{"compound": "pristine α-Al2O3(1-102)", "system": "S atom (bonded to H and C, and to Al of the surface; donating an H bond to O) of intact adsorbed EtSH, adsorbate coverage of 0.82 per nm²", "method": "r2SCAN+rVV10", "remark": "at best metastable, as a reacted form is lower", "sulfur–hydrogen bond length [Å]": 1.39, "sulfur–carbon bond length [Å]": 1.83, "S–Al bond length to the surface [Å]": 2.44, "H···O hydrogen-bond length (as donor) [Å]": 1.75, "height above the topmost non-hydrogen atom of the adsorbate-free surface [Å]": 2.0}